{"formula": "(021) Cs3MgInSn3 surface", "sg": "Pnma, No. 62", "xc": "r²SCAN", "remark": "may be polar", "γ_surf [J/m^2]": 0.2}
{"formula": "Ba2Fe3PdGe4", "sg": "P42/mcm", "case": "(001) surface", "xc": "r²SCAN", "γ_surf [J/m^2]": 0.8}
{"formula": "Mn11Pd21", "sg": "P4/mmm", "case": "(001) surface", "xc": "r²SCAN", "γ_surf [J/m^2]": 1.7}
{"formula": "CaNi4Si4", "sg": "I4/m", "case": "(100) surface, no spin", "xc": "r²SCAN", "remark": "perhaps lowered by a distortion", "γ_surf [J/m^2]": 1.3}
{"formula": "(010) columbite-type cadmium metavanadate surface", "xc": "r²SCAN", "γ_surf [J/m^2]": 0.5}
{"formula": "(110) SrNi5 surface", "sg": "Cmcm, No. 63", "xc": "r²SCAN", "γ_surf [J/m^2]": 1.2}
{"formula": "(10-10) AuCrS2 surface", "sg": "P6_3/mmc, No. 194", "xc": "r²SCAN", "γ_surf [J/m^2]": 0.6}
{"formula": "(0001) Fe6WO12 surface", "sg": "R-3, No. 148", "xc": "r²SCAN", "γ_surf [J/m^2]": 0.6}
{"formula": "(112) LiSbSe2 surface", "sg": "Cm, No. 8", "xc": "r²SCAN", "γ_surf [J/m^2]": 0.2}
{"formula": "(110) Sc4Pt4BiSb3 surface", "sg": "P-43m, No. 215", "xc": "r²SCAN", "γ_surf [J/m^2]": 1.6}
{"formula": "(01-12) Zr6MnRu3Zn2O2 surface", "sg": "R-3m, No. 166", "xc": "r²SCAN", "γ_surf [J/m^2]": 2.0}
{"formula": "(331) FeCo2Zn surface", "sg": "Fm-3m, No. 225", "xc": "r²SCAN", "γ_surf [J/m^2]": 2.3}